Calculated properties

We ran harmonic transition-state theory on optB88-vdW//rev-vdW-DF2 on the reaction Rh(hfac)(CO)2* → Rh(CO)2* + hfac* on Rh(111) precovered with 2.5 I per nm² (1.57 nm² cell, hfac: hexafluoroacetylacetonate) (remark: the same calculation in rev-vdW-DF2 missed its lab check on clean surfaces' barriers; the barrier may be too high, as the path starts above the reactants' lowest state) and found that its log10 of the forward rate coefficient in s⁻¹ at 200 °C is 2.9, its log10 of the forward rate coefficient in s⁻¹ at 300 °C is 4.8, its log10 of the forward rate coefficient in s⁻¹ at 400 °C is 6.2 and its log10 of the reactive sticking coefficient at 300 °C, neglecting site blocking by the layer is 0.0. We ran harmonic transition-state theory on rev-vdW-DF2 on CH3CH(CH3)OH* dissociation to CH3CH(CH2)OH* and H* on the PhEt-covered Ru(0001) surface (1.3 PhEt/nm²) (1.59 nm² cell, PhEt: ethylbenzene) (remark: this method missed its lab check on clean surfaces' barriers; may be too fast, as any rise to the separated fragments isn't counted) and found that its log10 of the forward rate coefficient in s⁻¹ at 200 °C is 6.1, its log10 of the forward rate coefficient in s⁻¹ at 300 °C is 7.2 and its log10 of the forward rate coefficient in s⁻¹ at 400 °C is 8.0. We ran harmonic transition-state theory on rev-vdW-DF2 on *CH3CH(CH3)OH → *CH3CH(CH2)OH + *H on PF3*-precovered Ir(111), 2.9 PF3* nm⁻² (1.03 nm² of surface per periodic cell) (remark: this method missed its lab check on clean surfaces' barriers; may be too fast, as any rise to the separated fragments isn't counted) and found that its log10 of the forward rate coefficient in s⁻¹ at 200 °C is 5.5, its log10 of the forward rate coefficient in s⁻¹ at 300 °C is 6.6 and its log10 of the forward rate coefficient in s⁻¹ at 400 °C is 7.4. We ran harmonic transition-state theory on rev-vdW-DF2 on Mo((CH3)3CN)2(N(CH3)2)2* → Mo((CH3)3CN)(N(CH3)2)2* + (CH3)3CN* on Mo(110) at an Al precoverage of 14.3 nm⁻² (1.75 nm² of surface per periodic cell) (remark: this method missed its lab check on clean surfaces' barriers; the saddle has no imaginary mode on a rigid slab; may be too fast, as any rise to the separated fragments isn't counted) and found that its log10 of the forward rate coefficient in s⁻¹ at 200 °C is 6.4, its log10 of the forward rate coefficient in s⁻¹ at 300 °C is 7.4, its log10 of the forward rate coefficient in s⁻¹ at 400 °C is 8.1 and its log₁₀ of the surface reaction probability per collision from the gas phase at 300 °C is 0.0.